First-principles data

With harmonic transition-state theory on RPBE//rev-vdW-DF2, we obtain for the decomposition of surface-bound CH$_{2}$CN to surface-bound CHCN and hydrogen adatom on Co(0001) a base-10 logarithm of the forward reaction rate constant in s⁻¹ at 200 °C of 4.0, a base-10 logarithm of the forward reaction rate constant in s⁻¹ at 300 °C of 5.6, a base-10 logarithm of the forward reaction rate constant in s⁻¹ at 400 °C of 6.7 and a log10 of the site-normalized backward rate constant in s⁻¹ at unit coverages, 300 °C of 7.3.

With harmonic transition-state theory on rev-vdW-DF2, we obtain for conversion of the ring substituent C(CH$_{2}$)(CH$_{3}$) to C(CH)(CH$_{3}$) in adsorbed cyclo[C(C(CH$_{2}$)(CH$_{3}$))CHCHC(CH$_{2}$)CHCH] by O*, with formation of OH*, on Ru(0001) (remark: this method missed its lab check on barriers) a base-10 logarithm of the per-site forward rate constant in s⁻¹ at 200 °C and unit coverages of -2.2, a base-10 logarithm of the per-site forward rate constant in s⁻¹ at 300 °C and unit coverages of 0.5, a base-10 logarithm of the per-site forward rate constant in s⁻¹ at 400 °C and unit coverages of 2.4 and a log10 of the site-normalized backward rate constant in s⁻¹ at unit coverages, 300 °C of 4.3.

With harmonic transition-state theory on r²SCAN+rVV10//rev-vdW-DF2, we obtain for Br atom transfer from adsorbed MoO$_{2}$Br$_{2}$ to the Si-terminated (112) surface of tetragonal MoSi$_{2}$, leaving MoO$_{2}$Br* (remark: the same calculation in rev-vdW-DF2 missed its lab check on barriers) a base-10 logarithm of the forward reaction rate constant in s⁻¹ at 200 °C of 13.0, a base-10 logarithm of the forward reaction rate constant in s⁻¹ at 300 °C of 13.1, a base-10 logarithm of the forward reaction rate constant in s⁻¹ at 400 °C of 13.1 and a log10 of the reaction probability per incident gas molecule at 300 °C of 0.0.

Calculations on the reaction B2* → 2 B* on Al-terminated Al$_{3}$Ti(110) with harmonic transition-state theory on RPBE//rev-vdW-DF2 (remark: the saddle has no imaginary mode on a rigid slab; a lower path, on which other bonds change too, may exist) yield a base-10 logarithm of the forward reaction rate constant in s⁻¹ at 200 °C of -10.5, a base-10 logarithm of the forward reaction rate constant in s⁻¹ at 300 °C of -6.3 and a base-10 logarithm of the forward reaction rate constant in s⁻¹ at 400 °C of -3.4.

With harmonic transition-state theory on optB88-vdW//rev-vdW-DF2, we obtain for the reaction HBr* → Br* + H* on Si/Ti-terminated C54-TiSi2(131) (axes a < b < c) (remark: the same calculation in rev-vdW-DF2 missed its lab check on barriers; the saddle is mainly another motion than the bond's breaking) a base-10 logarithm of the forward reaction rate constant in s⁻¹ at 200 °C of 12.9, a base-10 logarithm of the forward reaction rate constant in s⁻¹ at 300 °C of 12.9, a base-10 logarithm of the forward reaction rate constant in s⁻¹ at 400 °C of 13.0, a log10 of the site-normalized backward rate constant in s⁻¹ at unit coverages, 300 °C of -5.5 and a log10 of the reaction probability per incident gas molecule at 300 °C of -0.2.

With harmonic transition-state theory on r²SCAN+rVV10//rev-vdW-DF2, we obtain for the reaction Mo(C6H6)* → Mo(cyclo[CCHCHCHCHCH])* + H* on Mo(321) (remark: the same calculation in rev-vdW-DF2 missed its lab check on barriers; the barrier may be far too high, as the path may not begin at the reactant's lowest pose) a base-10 logarithm of the forward reaction rate constant in s⁻¹ at 200 °C of 3.0, a base-10 logarithm of the forward reaction rate constant in s⁻¹ at 300 °C of 4.9, a base-10 logarithm of the forward reaction rate constant in s⁻¹ at 400 °C of 6.2 and a log10 of the site-normalized backward rate constant in s⁻¹ at unit coverages, 300 °C of 0.0.

Calculations on the reaction CH2CH(O)CHCH* → CH2CH(O)CHC* + H* on Ir(111) with harmonic transition-state theory on r²SCAN+rVV10//rev-vdW-DF2 (remark: the same calculation in rev-vdW-DF2 missed its lab check on barriers) yield a base-10 logarithm of the forward reaction rate constant in s⁻¹ at 200 °C of 12.8, a base-10 logarithm of the forward reaction rate constant in s⁻¹ at 300 °C of 12.8, a base-10 logarithm of the forward reaction rate constant in s⁻¹ at 400 °C of 12.9 and a log10 of the site-normalized backward rate constant in s⁻¹ at unit coverages, 300 °C of 8.2.

Calculations on I loss from cyclic C(CH$_{2}$CH$_{3}$)(SiI$_{3}$)CHCHCHCH* to cyclic C(CH$_{2}$CH$_{3}$)(SiI$_{2}$)CHCHCHCH* and adsorbed I on Si-terminated NiSi$_{2}$(111) with harmonic transition-state theory on rev-vdW-DF2 (remark: this method missed its lab check on barriers; the barrier may be too low, as DFT didn't follow the whole path) yield a base-10 logarithm of the forward reaction rate constant in s⁻¹ at 200 °C of 4.8, a base-10 logarithm of the forward reaction rate constant in s⁻¹ at 300 °C of 6.2, a base-10 logarithm of the forward reaction rate constant in s⁻¹ at 400 °C of 7.2, a log10 of the site-normalized backward rate constant in s⁻¹ at unit coverages, 300 °C of -4.0 and a log10 of the reaction probability per incident gas molecule at 300 °C of -4.6.

With harmonic transition-state theory on RPBE//rev-vdW-DF2, we obtain for AlH(CH$_{3}$)$_{2}$* → Al(CH$_{3}$)$_{2}$* + H* on Al-precovered Al/Ni-terminated NiAl(110) (12.8 Al/nm²) (slab cell with a surface area of 0.94 nm²) (remark: the surface itself rearranges) a base-10 logarithm of the forward reaction rate constant in s⁻¹ at 200 °C of 10.5, a base-10 logarithm of the forward reaction rate constant in s⁻¹ at 300 °C of 11.1, a base-10 logarithm of the forward reaction rate constant in s⁻¹ at 400 °C of 11.5 and a log10 of the reaction probability per incident gas molecule at 300 °C of -0.2.

With harmonic transition-state theory on rev-vdW-DF2, we obtain for the Al(CH$_{3}$)Br$_{2}$* → Al(CH$_{3}$)Br* + Br* step on the Al-terminated γ-TiAl(110) slab (remark: this method missed its lab check on barriers) a base-10 logarithm of the forward reaction rate constant in s⁻¹ at 200 °C of 11.5, a base-10 logarithm of the forward reaction rate constant in s⁻¹ at 300 °C of 11.7, a base-10 logarithm of the forward reaction rate constant in s⁻¹ at 400 °C of 11.8, a log10 of the site-normalized backward rate constant in s⁻¹ at unit coverages, 300 °C of 12.0 and a log10 of the reaction probability per incident gas molecule at 300 °C of 0.0.

Calculations on the reaction Al(dmap)I* → AlI* + dmap* on Al-terminated θ-CuAl2(001) (dmap: 1-dimethylamino-2-propoxide) with harmonic transition-state theory on r²SCAN+rVV10//rev-vdW-DF2 (remark: the same calculation in rev-vdW-DF2 missed its lab check on barriers; DFT didn't follow the whole path) yield a base-10 logarithm of the forward reaction rate constant in s⁻¹ at 200 °C of 0.1, a base-10 logarithm of the forward reaction rate constant in s⁻¹ at 300 °C of 2.4, a base-10 logarithm of the forward reaction rate constant in s⁻¹ at 400 °C of 3.9 and a log10 of the site-normalized backward rate constant in s⁻¹ at unit coverages, 300 °C of 4.2.

With harmonic transition-state theory on optB88-vdW//rev-vdW-DF2, we obtain for the reaction Rh(CH2CHCH2)* → Rh* + CH2CHCH2* on Rh(111) (remark: the same calculation in rev-vdW-DF2 missed its lab check on barriers) a base-10 logarithm of the forward reaction rate constant in s⁻¹ at 200 °C of 8.1, a base-10 logarithm of the forward reaction rate constant in s⁻¹ at 300 °C of 8.8, a base-10 logarithm of the forward reaction rate constant in s⁻¹ at 400 °C of 9.2 and a log10 of the site-normalized backward rate constant in s⁻¹ at unit coverages, 300 °C of 10.5.

Calculations on the dissociation of Mo(NH)(CO)* into Mo(NH)* and CO* on Mo/N-terminated β-Mo$_{2}$N(001) with harmonic transition-state theory on r²SCAN+rVV10//rev-vdW-DF2 (remark: the same calculation in rev-vdW-DF2 missed its lab check on barriers; an earlier saddle may be higher) yield a base-10 logarithm of the forward reaction rate constant in s⁻¹ at 200 °C of 5.0, a base-10 logarithm of the forward reaction rate constant in s⁻¹ at 300 °C of 6.4 and a base-10 logarithm of the forward reaction rate constant in s⁻¹ at 400 °C of 7.4.

With harmonic transition-state theory on RPBE//rev-vdW-DF2, we obtain for the reaction CHOH* → COH* + H* on Si-terminated Mo3Si(110) a base-10 logarithm of the forward reaction rate constant in s⁻¹ at 200 °C of 7.7, a base-10 logarithm of the forward reaction rate constant in s⁻¹ at 300 °C of 8.8, a base-10 logarithm of the forward reaction rate constant in s⁻¹ at 400 °C of 9.6 and a log10 of the site-normalized backward rate constant in s⁻¹ at unit coverages, 300 °C of 10.8.

Calculations on CH$_{2}$CCH$_{2}$_ads → CH$_{2}$CCH_ads + H_ads on aluminum-terminated RuAl(100) with harmonic transition-state theory on rev-vdW-DF2 (remark: this method missed its lab check on barriers) yield a base-10 logarithm of the forward reaction rate constant in s⁻¹ at 200 °C of 0.3, a base-10 logarithm of the forward reaction rate constant in s⁻¹ at 300 °C of 2.5, a base-10 logarithm of the forward reaction rate constant in s⁻¹ at 400 °C of 4.1, a log10 of the site-normalized backward rate constant in s⁻¹ at unit coverages, 300 °C of 4.5 and a log10 of the reaction probability per incident gas molecule at 300 °C of -0.2.

Calculations on the decomposition of surface-bound SiH$_{3}$I to surface-bound SiH$_{2}$I and hydrogen adatom on Cu(111) with harmonic transition-state theory on r²SCAN+rVV10//rev-vdW-DF2 (remark: the same calculation in rev-vdW-DF2 missed its lab check on barriers) yield a base-10 logarithm of the forward reaction rate constant in s⁻¹ at 200 °C of 13.0, a base-10 logarithm of the forward reaction rate constant in s⁻¹ at 300 °C of 13.1, a base-10 logarithm of the forward reaction rate constant in s⁻¹ at 400 °C of 13.1, a log10 of the site-normalized backward rate constant in s⁻¹ at unit coverages, 300 °C of 6.3 and a log10 of the reaction probability per incident gas molecule at 300 °C of 0.0.

With harmonic transition-state theory on optB88-vdW//rev-vdW-DF2, we obtain for the decomposition of surface-bound CH$_{3}$CHCHC to surface-bound CH$_{3}$CCHC and hydrogen adatom on Ni(111) (remark: the same calculation in rev-vdW-DF2 missed its lab check on barriers) a base-10 logarithm of the forward reaction rate constant in s⁻¹ at 200 °C of 7.7, a base-10 logarithm of the forward reaction rate constant in s⁻¹ at 300 °C of 8.7, a base-10 logarithm of the forward reaction rate constant in s⁻¹ at 400 °C of 9.5 and a log10 of the site-normalized backward rate constant in s⁻¹ at unit coverages, 300 °C of 8.5.

With harmonic transition-state theory on RPBE//rev-vdW-DF2, we obtain for CH$_{2}$CH(O)CH$_{2}$NC_ad → CH$_{2}$CHCH$_{2}$NC_ad + O_ad on δ-Ni$_{2}$Si (100) (Ni-terminated, axes b < a < c) a base-10 logarithm of the forward reaction rate constant in s⁻¹ at 200 °C of 7.8, a base-10 logarithm of the forward reaction rate constant in s⁻¹ at 300 °C of 8.8, a base-10 logarithm of the forward reaction rate constant in s⁻¹ at 400 °C of 9.5 and a log10 of the site-normalized backward rate constant in s⁻¹ at unit coverages, 300 °C of 1.3.

Calculations on the decomposition of surface-bound SiCl(CH$_{3}$)$_{2}$ to surface-bound Si(CH$_{3}$)$_{2}$ and chlorine adatom on W(110) with harmonic transition-state theory on rev-vdW-DF2 (remark: this method missed its lab check on barriers) yield a base-10 logarithm of the forward reaction rate constant in s⁻¹ at 200 °C of 12.2, a base-10 logarithm of the forward reaction rate constant in s⁻¹ at 300 °C of 12.3, a base-10 logarithm of the forward reaction rate constant in s⁻¹ at 400 °C of 12.3 and a log10 of the site-normalized backward rate constant in s⁻¹ at unit coverages, 300 °C of 5.7.

Calculations on the reaction Ti(NH)F4* → TiF4* + NH* on N/Ti-terminated TiN(100) with harmonic transition-state theory on optB88-vdW//rev-vdW-DF2 (remark: the same calculation in rev-vdW-DF2 missed its lab check on barriers; the barrier may be too low, as DFT didn't follow the whole path) yield a base-10 logarithm of the forward reaction rate constant in s⁻¹ at 200 °C of -10.5, a base-10 logarithm of the forward reaction rate constant in s⁻¹ at 300 °C of -6.4, a base-10 logarithm of the forward reaction rate constant in s⁻¹ at 400 °C of -3.5 and a log10 of the site-normalized backward rate constant in s⁻¹ at unit coverages, 300 °C of 0.5.

Calculations on bond scission in adsorbed C$_{2}$H$_{6}$ to give 2 CH$_{3}$* on the Si/Ti-terminated surface of Ti$_{5}$Si$_{3}$(0001) with harmonic transition-state theory on RPBE//rev-vdW-DF2 (remark: the program warned about an electronic state; its magnetic state may differ from rev-vdW-DF2's; the reactant is unbound in this method, so this means little) yield a base-10 logarithm of the forward reaction rate constant in s⁻¹ at 200 °C of -6.3, a base-10 logarithm of the forward reaction rate constant in s⁻¹ at 300 °C of -3.0 and a base-10 logarithm of the forward reaction rate constant in s⁻¹ at 400 °C of -0.7.

With harmonic transition-state theory on r²SCAN+rVV10//rev-vdW-DF2, we obtain for *CH$_{3}$CHCH$_{2}$ → *CH$_{3}$CHCH + *H on the Co/Si-terminated CoSi$_{2}$(110) facet (remark: the same calculation in rev-vdW-DF2 missed its lab check on barriers; the barrier may be too low, as DFT didn't follow the whole path) a base-10 logarithm of the forward reaction rate constant in s⁻¹ at 200 °C of 3.3, a base-10 logarithm of the forward reaction rate constant in s⁻¹ at 300 °C of 4.9, a base-10 logarithm of the forward reaction rate constant in s⁻¹ at 400 °C of 6.1, a log10 of the site-normalized backward rate constant in s⁻¹ at unit coverages, 300 °C of 4.3 and a log10 of the reaction probability per incident gas molecule at 300 °C of -0.3.

With harmonic transition-state theory on RPBE//rev-vdW-DF2, we obtain for H loss from cyclo[CCCH$_{2}$CH$_{2}$CHCHCHCH$_{2}$]* to the surface, giving cyclo[CCCH$_{2}$CHCHCHCHCH$_{2}$]* + H*, on Al/Ir-terminated IrAl(110) a base-10 logarithm of the forward reaction rate constant in s⁻¹ at 200 °C of 6.1, a base-10 logarithm of the forward reaction rate constant in s⁻¹ at 300 °C of 7.4, a base-10 logarithm of the forward reaction rate constant in s⁻¹ at 400 °C of 8.3 and a log10 of the site-normalized backward rate constant in s⁻¹ at unit coverages, 300 °C of 2.3.

With harmonic transition-state theory on optB88-vdW//rev-vdW-DF2, we obtain for the reaction tmeda* → CH3N(CH3)CH2CHN(CH3)CH3* + H* on Al/Co-terminated CoAl(110) (tmeda: tetramethylethylenediamine) (remark: the same calculation in rev-vdW-DF2 missed its lab check on barriers; the barrier may be too low, as DFT didn't follow the whole path) a base-10 logarithm of the forward reaction rate constant in s⁻¹ at 200 °C of 6.9, a base-10 logarithm of the forward reaction rate constant in s⁻¹ at 300 °C of 8.0, a base-10 logarithm of the forward reaction rate constant in s⁻¹ at 400 °C of 8.8, a log10 of the site-normalized backward rate constant in s⁻¹ at unit coverages, 300 °C of 3.4 and a log10 of the reaction probability per incident gas molecule at 300 °C of 0.0.